Computed values

PW3 (I-42m)
functional: r²SCAN
average volume per atom: 14.5 Å³/atom